According to B2GP-PLYP-D3(BJ)//ωB97X-D3(BJ), the reaction CFBr2I(g) + e⁻ → CFBrI⁺(g) + Br⁻(g) + e⁻ (remark: not checked against measurements) has a thermochemical threshold energy at 0 K of 6.98 eV.

According to PBE0-D3(BJ)//ωB97X-D3(BJ), the reaction GaBrI(g) + e⁻ → GaI⁺(g) + Br⁻(g) + e⁻ (remark: not checked against measurements) has a thermochemical threshold energy at 0 K of 7.54 eV.